- hexagonal NbRhGa (P63/mmc, hexagonal): r²SCAN nearest neighbours (Rh–Ga) 2.57 Å, nearest neighbours (Nb–Nb) 2.63 Å
- tetragonal Zr5BiAs2 (I4/mcm, tetragonal): r²SCAN nearest neighbours (Zr–As) 2.74 Å, nearest neighbours (Zr–Bi) 3.05 Å
- orthorhombic CaLaAgSi3 (Fmmm, orthorhombic): r²SCAN nearest neighbours (Si–Si) 2.36 Å, nearest neighbours (Ag–Si) 2.44 Å, nearest neighbours (La–Si) 3.18 Å, nearest neighbours (Ca–Ag) 3.24 Å
- tetragonal Sc5Cu3 (P4/mmm, tetragonal): r²SCAN nearest neighbours (Sc–Cu) 2.79 Å
- orthorhombic CaIr2Ga3 (Cmcm, orthorhombic): r²SCAN nearest neighbours (Ir–Ga) 2.47 Å, nearest neighbours (Ca–Ga) 3.06 Å
- AgTe (C2/m): r2SCAN+rVV10 nearest neighbours (Ag–Te) 2.80 Å
- rhombohedral ScF3 (R-3c, rhombohedral): r²SCAN nearest neighbours (Sc–F) 2.02 Å
- rock salt YbP: r²SCAN nearest neighbours (Yb–P) 2.80 Å
- tetragonal MgRuRh6 (P4/mmm, tetragonal): r²SCAN nearest neighbours (Rh–Rh) 2.66 Å, nearest neighbours (Ru–Rh) 2.66 Å, nearest neighbours (Mg–Rh) 2.69 Å
- rhombohedral AcBiCd2O6 (R3, rhombohedral): r²SCAN nearest neighbours (Bi–O) 2.12 Å, nearest neighbours (Cd–O) 2.21 Å, nearest neighbours (Ac–O) 2.42 Å
- monoclinic TlThSe2Cl (P21/m, monoclinic): r2SCAN+rVV10 nearest neighbours (Th–Cl) 2.64 Å, nearest neighbours (Th–Se) 2.87 Å, nearest neighbours (Tl–Se) 3.27 Å
- monoclinic CsDyBeSe3 (P21/m, monoclinic): r2SCAN+rVV10 nearest neighbours (Be–Se) 2.20 Å, nearest neighbours (Dy–Se) 2.81 Å, nearest neighbours (Cs–Se) 3.57 Å
- rhombohedral Y2Ga2Te (R-3m, rhombohedral): r²SCAN nearest neighbours (Ga–Ga) 2.50 Å, nearest neighbours (Y–Ga) 2.96 Å, nearest neighbours (Y–Te) 3.13 Å
- Ce6RuBr10 (P-1): r2SCAN+U nearest neighbours (Ce–Ru) 2.72 Å, nearest neighbours (Ce–Br) 2.91 Å
- orthorhombic CaLaNi2In4 (Amm2, orthorhombic): r²SCAN nearest neighbours (Ni–In) 2.65 Å, nearest neighbours (Ca–Ni) 2.92 Å, nearest neighbours (La–Ni) 2.92 Å
- monoclinic C13H10N2O4 (Pc, monoclinic): r2SCAN+rVV10 nearest neighbours (H–N) 1.02 Å, nearest neighbours (H–O) 1.02 Å, nearest neighbours (C–H) 1.08 Å, nearest neighbours (O–N) 1.23 Å, nearest neighbours (C–O) 1.25 Å, nearest neighbours (C–C) 1.37 Å